Formula & Space group & System & Functional & Result \\
\hline
Y2VO5 & C2/c & - & r2SCAN+U & rigidity modulus 49.9 GPa; E 127 GPa; transverse contraction ratio 0.28; ρ$_{calc}$ 4.56 g/cm3; bulk modulus (K) 93.0 GPa; A$_U$ 0.88 \\
cubic PtGeS & P2$_1$3 & - & DFT-r2SCAN & number of electrons in occupied 5d states per Pt atom 8.7; normalized first moment of the occupied Pt 5d projected density of states about the VBM -3.58 eV; number of electrons in occupied 4s states per Ge atom 1.5; normalized first moment of the occupied Ge 4s projected density of states about the VBM -8.22 eV; number of electrons in occupied 4p states per Ge atom 2.5; normalized first moment of the occupied Ge 4p projected density of states about the VBM -3.48 eV \\
monoclinic Rb$_2$GeTeSe$_2$ & C2/m & - & r2SCAN+rVV10 & average Bader charge of Rb 0.81 e; average Bader charge of Ge 0.87 e; average Bader charge of Te -0.73 e; average Bader charge of Se -0.88 e \\
hexagonal Th$_7$Te$_{12}$ & P-6 & - & DFT-HSE06 & computed band-gap energy 0.00 eV \\
orthorhombic AuGaSn & Cmc2$_1$ & - & DFT-r2SCAN & density of states at the Fermi level with spin-orbit coupling 0.29 per eV per atom \\
Mg6IrPd2 & P-3m1 & - & DFT-r2SCAN & number of electrons in occupied 5d states per Ir atom 8.8; mean energy of the filled iridium 5d states measured from the Fermi level -2.12 eV; number of electrons in occupied 4d states per Pd atom 9.6; mean energy of the filled palladium 4d states measured from the Fermi level -3.26 eV \\
orthorhombic Sc$_2$CoIrGa$_4$ & Amm2 & - & DFT-r2SCAN & magnetic moment 0.00 μB/atom \\
V4Sn2CN & P-3m1 & 119Sn Mössbauer spectrum & DFT-r2SCAN & Sn isomer shift relative to CaSnO$_3$ or SnO$_2$ 1.99 mm/s; Sn quadrupole splitting 2.38 mm/s; Sn-site V$_{zz}$ -28.7 ×10²¹ V/m²; EFG asymmetry parameter η at the Sn site 0.00 \\
trigonal La$_2$ScP$_3$ & P-3m1 & - & DFT-r2SCAN & magnitude of the Sc quadrupole coupling constant 1.06 MHz; position of the highest-frequency peak in the scandium NQR spectrum 0.228 MHz \\
hexagonal La$_5$In & P-62m & - & DFT-r2SCAN & La 5d partial density of states at the Fermi level per eV per La atom 1.31; La 4f partial density of states at the Fermi level per eV per La atom 0.15; In 5s partial density of states at the Fermi level per eV per In atom 0.044; In 5p partial density of states at the Fermi level per eV per In atom 0.46 \\
orthorhombic ZrNb & Pmmn & - & DFT-r2SCAN & bare plasma frequency ω$_{pl}$ 4.51 eV; root-mean-square Fermi velocity 3.47 ×10⁵ m/s; ρλ 9.23 ×10⁻¹⁶ Ω m²; min. plasma freq. 3.59 eV; max. plasma freq. 5.40 eV; resistivity scaling figure of merit ρλ for the best axis 6.39 ×10⁻¹⁶ Ω m² \\
rhombohedral ZnCr$_2$GeO$_6$ & R3 & - & r2SCAN+U & rigidity modulus 103 GPa; E 267 GPa; transverse contraction ratio 0.30; ρ$_{calc}$ 5.72 g/cm3; bulk modulus (K) 217 GPa; A$_U$ 0.05 \\